Simulation summary

compound, symmetry, system, theory, a-axis lattice constant [Å], cell parameter along the c axis [Å], mean distance between the dopant and its 8 nearest neighbours [Å], lattice volume change on a per-atom basis [%]
rhombohedral Ti2Mo3, R-3m, "Nb substituting for Mo (8-fold site), 1/21 substitution", DFT-r2SCAN, 4.447, 13.86, 2.737, 0.550